Simulation summary

[GW (G0W0 from r2SCAN)] TaMoO5 in C2/c: computed band gap = 1.12 eV
[HSE] cubic AgEuFr2F6 in #225: computed band gap = 2.84 eV
[GW (G0W0 from r2SCAN)] rhombohedral Ca3LiSbO6 in #167: computed band gap = 6.33 eV
[r²SCAN] tetragonal Ag4Pt5 in #139: computed band gap = 0.00 eV